PBEsol on r2SCAN geometries predicts that an Al interstitial in iridium dioxide (IrO₂) [P4₂/mnm, No. 136] (remark: not checked against measurements) has a dissolution energy of Al, referenced to bulk Al of -0.55 eV.
r2SCAN predicts that the bound O–vacancy pair, with the vacancy on the N site, in hafnium mononitride (HfN) [Fm3̄m, No. 225] (O coordination: 6 Hf, incl. E_f(V_N) vs. elemental N, O source: H₂O, H₂ released) (remark: not checked against measurements) has an E_sol (no ZPE) of 1.57 eV and a solution energy E_sol including zero-point energy of 1.33 eV.
r2SCAN+rVV10 on rescaled r2SCAN geometries predicts that a B interstitial in tungsten disilicide (WSi₂) [I4/mmm, No. 139] (B at the most stable site, with 4 Si and 4 W neighbors, relative to α-rhombohedral boron) (remark: not checked against measurements) has an E_sol (no ZPE) of 2.76 eV.
PBEsol on r2SCAN geometries gives Li_i in amorphous ZnSnO₃ (charge state q = +1, electron chemical potential at midgap, average over the cells' most stable sites) (remark: not checked against measurements; a learned potential made the glass) a dissolution energy relative to bulk Li of -3.49 eV and a solution energy (atomic Li reference) of -5.17 eV.
optB86b-vdW on r2SCAN geometries predicts that Zn substituting for Si in molybdenum disilicide (MoSi₂) [I4/mmm, No. 139] (chemical-potential range limited by precipitation of the pure elements or by vacancies forming spontaneously, without other compounds as competing phases) (remark: not checked against measurements; may not be converged with the cell's size) has a heat of solution of bulk zinc at the Mo-rich limit of 0.19 eV and a heat of solution of bulk zinc at the Si-rich limit of 0.88 eV.
PBE0-D3(BJ) on r2SCAN+rVV10 geometries predicts that one H2 molecule in amorphous-phase Al₂SiO₅ (most stable site in a single supercell, center 2.48 Å from the nearest unperturbed host atom, shortest guest–host distance d(H–O) = 2.30 Å) (remark: not checked against measurements; a learned potential made the glass; bonds of the glass change; counted from a lower form of the glass) has a solution energy E_sol (gas-phase reference, negative = bound) of 0.00 eV.
RPBE on rescaled r2SCAN geometries predicts that the bound Cl–vacancy pair, with the vacancy on the Cu site, in copper dialuminide (CuAl₂) [I4/mcm, No. 140] (Cl neighbors: 4 Al + 2 Cu, one Al relocated (Al site → Cu site), incl. vacancy formation energy, μ(Cl) from Cl₂(g), μ(Cu) from elemental Cu) (remark: not checked against measurements) has an E_sol (no ZPE) of 1.69 eV and a ZPE-corrected solution energy (ZPE from r2SCAN) of 1.71 eV.
PBEsol on rescaled r2SCAN geometries predicts that the bound O–vacancy pair, with the vacancy on the Ni site, in nickel monoaluminide (NiAl) [Pm3̄m, No. 221] (O adjacent to 4 Al and 1 Ni, including the cost of creating the Ni vacancy, relative to gas-phase O₂ and pure nickel) (remark: not checked against measurements) has an E_sol (no ZPE) of -0.95 eV and a ZPE-corrected solution energy (ZPE from r2SCAN) of -0.93 eV.